DFT results

* MgCdSn8Te10 in P4/m: PET-MAD-S 1.6 (machine-learned potential) incompressibility 39 GPa
* LiTl2GaF6 in P-3m1: r2SCAN a-axis length 5.894 angstrom, unit cell dimension c 5.018 angstrom